Crystal, Symmetry, Case, Theory, Remark, Result
AlCoCu, #216, "zinc incorporated on the aluminum sublattice, 12.5% Zn", DFT-LDA, "doubtful: the cells may differ in a second way, such as a distortion that only some of them made, so their differences needn't come from the stated change", "near-Fermi-level density of states (DOS, window half-width ≈ 0.4 eV) 1.219 states/eV per atom; DOS spin polarization near EF -6.86 %; cell spin magnetic moment 0.713 Bohr magnetons; largest single-site spin moment (m_max) 0.717 Bohr magnetons"
C₈Hf₆TaW, #139, -, DFT (PBE), -, "near-Fermi-level density of states (DOS, window half-width ≈ 0.4 eV) 0.239 states/eV per atom"
O₄TiW, #30, -, r2SCAN meta-GGA, -, "near-Fermi-level density of states (DOS, window half-width ≈ 0.4 eV) 0.632 states/eV per atom"
Ru, #63, -, LAK, -, "near-Fermi-level density of states (DOS, window half-width ≈ 0.4 eV) 0.813 states/eV per atom"